Q: What does DFT-r2SCAN give for Na2AlGaS3Te [P1]?
A: The mean electronic relative permittivity is 4.481 and the long-wavelength refractive index (mean over directions) is 2.117.

Task: estimate the DFT-r2SCAN result for Ag3SnF7 [#8].
Answer: mean distance from the Sn site to its 7 nearest neighbours 2.040 Å

Q: What does DFT-HSE06 give for Na2CdZn3AlGaO8 [#1] (remark: doubtful)?
A: The hole mass (harmonic mean over directions) is 1.248 m_e.

Q: What does DFT-PBEsol give for ZrRhCo4 [F-43m]?
A: The bulk modulus is 220 GPa.